Task: estimate the r2SCAN+rVV10 result for tin sesquiselenide (Sn2Se3) (Pnma).
Answer: average QTAIM atomic volume of Sn 22.4 Å3 and average QTAIM atomic volume of Se 31.6 Å3

Q: What does r2SCAN give for Cu5Au6Ga (P2/m)?
A: The unscreened intraband plasma energy is 7.54 eV, the plasmonic figure of merit −ε′/ε″ at 633 nm is 1.7, the solar absorptance at zero transmittance is 22 %, the light transmittance τ_v of a 10 nm layer is 42 %, the spectral width of the indefinite-permittivity range is 0.00 eV and the avg. Im ε_inter for λ from 800 to 2500 nm is 29.